Computed values

We ran LAK on r²SCAN geometries on an In atom (bonded to 6 O; 3.28 Å from the defect) at interstitial H (charge -1; as a hydroxyl; nearest metals In at 2.4 Å, In at 2.5 Å, Ga at 2.9 Å, Ga at 2.9 Å and In at 3.1 Å) in a-In–Ga–Zn–O with cation ratio In:Ga:Zn = 4:2:3 (remark: such values missed their lab check, which had only other elements; a learned potential made the glass; it may ionize in a larger cell; metals trap two of the electrons, and in HSE06 such forms are almost never as stable as charge +1; includes a lasting rearrangement of the glass) and found that its ¹¹⁵In quadrupolar coupling constant C_Q is 196 MHz.